DFT results

Formula  Symmetry  System  Method  Remark  Nearest-neighbour Te–Si distance, charge state 0 [Å]  Te off-site displacement, q = 0 [Å]
3C-SiC  F-43m  Te on C's site  DD-RSH-CAM  this charge state isn't settled  2.37  0.02